Simulation summary

## HfO2 in Pca21, W on Hf's site, charge 0, spin 1, about C1 symmetry, nucleus: Hf with 7 O at 2.04 to 2.25 Å, 3.51 Å from the atom with the most spin
PBEsol on HSE06 geometries results
remark: the electron may be partly the host's own
net spin within the atom's Voronoi cell: 0.005 electrons